Q: What does r2SCAN+rVV10 give for the reaction O-H* + Ru(tmm)(CO)3 → O-Ru(CO)3(tmm·H)* (Ru(tmm)(CO)3 = tricarbonyl(trimethylenemethane)ruthenium) at a full inhibitor layer of aniline (bound by aniline → C6H6N* + H*; 1.4 per nm²) on dehydrated a-SiO2 (1.4 free OH nm⁻², strained and exposed Si) (1.45 nm² periodic slab model) (remark: not checked against measurements; a higher saddle may lie on the way; an unconfirmed saddle; one patch of a glass that a learned potential made; the slab has a lower form)?
A: The energy of the transition state with respect to the separated reactants is 0.50 eV, the reaction barrier from the adsorbed state is 1.17 eV and the ΔETS = ETS(with inhibitor) − ETS(without inhibitor), best site on each surface is 0.29 eV.

Task: estimate the r2SCAN+rVV10//rev-vdW-DF2 result for RuCl2(CO)2(a) → RuCl2(CO)(a) + CO(a) on chlorine-precovered ruthenium (0001) at 5.9 Cl nm⁻² (periodic surface cell of 1.02 square nanometres) (remark: this method puts whole depositions too far uphill; an adsorbed state may be short-lived).
Answer: reaction energy E_rxn, non-interacting separate adsorbates -0.34 eV

Q: What does HSE06 give for F_i-H_i in indium gallium zinc oxide (InGaZnO4) (P2/m) (Ga and Zn ordered in rows, charge +1, spin 1/2, about C1 symmetry, nucleus: In with 6 O at 2.15 to 2.26 Å, 3.16 Å from the atom with the most spin) (remark: a lower, rearranged state exists; the isotropic part lacks core polarization)?
A: The A(¹¹⁵In) principal value (smallest in magnitude) is -11.5 MHz, the principal ¹¹⁵In hyperfine coupling constant of intermediate magnitude is -11.8 MHz and the ¹¹⁵In hyperfine A-tensor eigenvalue with the largest absolute value is -12.3 MHz.

Q: What does ωB97X-D3(BJ) give for the gas-phase oxidative addition Ru(dmbd)(CO)2 + SiH2Cl2 → Ru(SiH2Cl)(dmbd)Cl(CO)2 (dmbd: 2,3-dimethylbutadiene)?
A: The ΔS‡(298 K, 1 bar) relative to separated reactants on the singlet surface is -199.7 J/(mol K) and the ZPE(TS) − ΣZPE(isolated reactants) for the singlet path is 4.7 kJ/mol.

Task: estimate the PBEsol ΔSCF on r2SCAN+rVV10 geometries result for a C atom (in C6H16NSi; bonded to 3 H and C; one of 4 alike) of reacted SiH3(NiPr2) (split into C6H16NSi (on Mo) and H (on Mo)) on bare Mo(110) (coverage 0.89 per nm²) (remark: its lab check passed, but had no case like this; other products may be lower; a charge-transfer final state, so the main line may lie higher).
Answer: EB(C 1s) (EF = 0, calibrated to one experimental line) 284.61 eV

Task: estimate the RPBE result for Si_2O≡Si dangling bond near the interface in Si(001)/SiO2/HfO2 (0.5 Å into the Si from interface 4, the lower (001) face of Si against SiO2, total charge 0, reaction: among the atoms of Si-H + HF, a step that breaks Si-H, O-H and Hf-F and forms Si-F, Hf-H and H-H) (remark: one path at one site in one model; the start differs between HSE06 and r2SCAN; not checked against measurements).
Answer: energy of the final state relative to the initial state -0.87 eV

Task: estimate the B2GP-PLYP-D3(BJ)//ωB97X-D3(BJ) result for the gas-phase dissociative ionization e⁻ + TeCl(OiPr) → TeCl + OiPr⁺ (rearranged) + 2 e⁻ (remark: not checked against measurements).
Answer: Eth (thermochemical, 0 K) 7.95 eV

Task: estimate the r2SCAN + harmonic transition-state theory result for an As_2O≡Ga• centre near the interface of Al2O3 on Ga-terminated GaAs(001) (0.8 Å into the GaAs from interface 1, the upper cation-terminated (001) face of GaAs against Al2O3, total charge 0, reaction: Ga• + H2O → Ga-OH + H) (remark: one path at one site in one model; the released atom ends up bonded, not free; an end point may not be fully relaxed; the path dips below its start; only H's modes are counted, with one too many at the saddle; no tunnelling; not checked against measurements).
Answer: KIE (kH/kD) of the forward reaction at 125 °C 1.9 and KIE (kH/kD) of the forward reaction at 400 °C 1.4

Q: What does r²SCAN give for S on Si's site next to a vacancy of Si in diamond cubic Si (Fd-3m) (net spin 1 μB at charge +1 and 0 μB at charge 0) (remark: the spin is unsure; a lower electronic state was found; the carrier changes its orbital on the way; from an extrapolated curve; such barriers missed their lab check, and real ones can be far lower)?
A: The classical barrier to electron trapping by the defect in charge state +1, from configuration-coordinate curves is 0.05 eV and the classical hole trapping barrier from configuration-coordinate potential energy curves, defect charge 0 before capture is 0.08 eV.

Task: estimate the a collision-limit estimate on r2SCAN-D4//PBE0-D3(BJ) result for the gas-phase reaction MnH(CO)5 → MnH(CO)4 + CO (remark: not checked against measurements).
Answer: log₁₀ of the upper-bound high-pressure-limit rate coefficient in s⁻¹ at 200 °C -3.5, log₁₀ of the upper-bound high-pressure-limit rate coefficient in s⁻¹ at 300 °C 0.4 and log₁₀ of the upper-bound high-pressure-limit rate coefficient in s⁻¹ at 400 °C 3.1

Q: What does ωB97M-V//ωB97X-D3(BJ) give for the gas-phase dissociative ionization e⁻ + SiMe2(OSiMe3)2 → (CH3)3SiOSi(CH3)OSi(CH3)3 + CH3⁺ + 2 e⁻ (parent molecule: octamethyltrisiloxane) (remark: not checked against measurements)?
A: The Eth (thermochemical, 0 K) is 13.90 eV.

Q: What does ωB97M-V without VV10//ωB97X-D3(BJ) give for gaseous InMeBr (name: bromo(methyl)indium) (remark: not checked against measurements)?
A: The mean electronic polarisability at zero frequency is 12.4 Å3.

Q: What does r²SCAN give for Fe_C in carbon (C) (Fd-3m) (N↑ − N↓ equivalent to 0 μB at q = 0 and 1 μB at q = -1) (remark: from an extrapolated curve; such barriers missed their lab check, and real ones can be far lower)?
A: The classical barrier to electron trapping by the defect in charge state 0, from configuration-coordinate curves is 0.35 eV.

Q: What does CCSD(T)//ωB97X-D3(BJ) give for gaseous HfFCl (name: chlorofluorohafnium) (remark: not checked against measurements; spin-contaminated)?
A: The vertical ionization energy is 8.03 eV, the adiabatic ionisation energy is 7.65 eV, the VEA is 1.00 eV and the adiabatic electron affinity (AEA) is 1.17 eV.

Task: estimate the r²SCAN result for Ir (Fm-3m) (in tension along [221], other stresses relaxed) (remark: past the first instability in r2SCAN).
Answer: smallest Christoffel matrix eigenvalue ρv² over all directions at 7.5% tensile strain 70.4 GPa and smallest Christoffel matrix eigenvalue ρv² over all directions at 8.8% tensile strain 37.2 GPa

Task: estimate the ωB97M-V//ωB97X-D3(BJ) result for the gas-phase electron-impact dissociative ionization ICl3 + e⁻ → Cl⁺ + ICl2 + 2e⁻ (remark: not checked against measurements).
Answer: Eth (thermochemical, 0 K) 14.56 eV

Q: What does PBE0-D3(BJ) give for the gas-phase reaction GaMe2(OCH2CF3) → GaMe2 + OCH2CF3?
A: The Ga-O bond length to the leaving ligand in the reactant is 1.812 Å, the sum of Wiberg-Mayer bond orders to the leaving ligand is 0.78, the relaxed force constant (1/compliance constant) of the scissile bond is 305 N/m, the Bader charge of the leaving ligand in the reactant is -0.71 e and the unrelaxed electronic dissociation energy is 429 kJ/mol.

Task: estimate the HSE06 result for Fe_Ga in hexagonal gallium mononitride (charge -1, spin 2, about Cs symmetry, nucleus: Ga with 4 N at 1.91 to 1.97 Å, 3.18 Å from the atom with the most spin, mean of 2 alike).
Answer: e²qQ/h for ⁶⁹Ga -13.7 MHz, η_EFG 0.31, spin density integrated over the atom's Voronoi cell 0.004 electrons, s-orbital spin population in the atom's PAW sphere 0.001 electrons, local p-channel spin population (PAW-sphere projection) 0.002 electrons and integrated d spin density inside the atomic PAW sphere 0.001 electrons

Q: What does LAK ΔSCF on r2SCAN geometries give for a Zn atom (neighbours O at 1.93, 1.95 and 2.06 Å; H at 1.71 Å; nearest metal Zn at 2.97 Å; 1.71 Å from the defect) at an O vacancy holding one H (charge -1; as H on metal; the missing O was bonded to 1 In and 3 Zn; nearest metals Zn at 1.8 Å, Zn at 2.1 Å, In at 2.2 Å, Zn at 2.4 Å and Zn at 3.3 Å) in amorphous oxide of In and Zn in the atomic ratio 1:1 (remark: not checked against measurements; a learned potential made the glass; it may ionize in a larger cell; metals trap two of the electrons, and in HSE06 such forms are almost never as stable as charge +1; without the cell's charged background, about 0.2 eV higher per unit of positive charge)?
A: The Zn 2p chemical shift in binding energy, referenced to the average of all Zn sites in the defect-free film is 0.29 eV.

Q: What does HSE06 give for O_i in corundum (aluminum(III) oxide) (charge +1, spin 1/2, about C1 symmetry, nucleus: O with 4 Al at 1.87 to 1.99 Å, 2.34 Å from the atom with the most spin)?
A: The ¹⁷O Fermi contact term is -7.03 MHz, the ¹⁷O anisotropic hfi parameter (A∥ − a)/2 is -6.89 MHz, the oxygen-17 quadrupole coupling constant (QCC) is 2.02 MHz, the η_EFG is 0.67, the spin density integrated over the atom's Voronoi cell is 0.036 electrons and the s-orbital spin population in the atom's PAW sphere is 0.001 electrons.

Q: What does transition-state theory on rev-vdW-DF2//r2SCAN+rVV10 give for dichlorobis(cyclopentadienyl)hafnium adsorbed on a full inhibitor layer of butanethiol (bound by BuSH + OH* → C4H9S* + H2O; 3.3 per nm²), less one molecule per cell, on amorphous HfO2 surface with an OH density of 6.7 nm⁻² (1.19 nm² periodic slab model) (remark: not checked against measurements; one patch of a glass that a learned potential made; with estimated vibrations)?
A: The kB T² d ln k_des/dT for molecular desorption at 250 °C is 0.66 eV, the log10 of the molecular desorption rate constant in s⁻¹ at 150 °C is 9.8, the log10 of the molecular desorption rate constant in s⁻¹ at 250 °C is 11.3 and the log10 of the molecular desorption rate constant in s⁻¹ at 350 °C is 12.3.

Q: What does scalar-relativistic r2SCAN give for a pair of neutral Fe and Hg atoms in vacuum (lowest-lying state found, measured from the free-atom dissociation limit) (remark: not checked against measurements)?
A: The interatomic potential at 0.8 Å is 446.9 eV, the interatomic potential at 0.9 Å is 272.2 eV, the interatomic potential at 1 Å is 172.4 eV, the interatomic potential at 1.1 Å is 111.5 eV, the interatomic potential at 1.2 Å is 73.26 eV and the interatomic potential at 1.3 Å is 48.84 eV.

Q: What does r²SCAN give for an O atom (bonded to 1 In, 1 Ga and 1 Zn at 1.83 to 2.14 Å) in amorphous In-Ga-Zn oxide (In:Ga:Zn = 2:1:1) (defect-free, quenched sample 5) (remark: such values missed their lab check; a learned potential made the glass)?
A: The ¹⁷O quadrupolar coupling constant C_Q is 6.47 MHz and the quadrupolar asymmetry is 0.34.

Q: What does ωB97M-V//ωB97X-D3(BJ) give for the gas-phase dissociation TaCl3(OEt)⁻ → TaCl2(OEt) + Cl⁻ (remark: not checked against measurements; spin-contaminated)?
A: The dissociation energy at 0 K is 2.26 eV.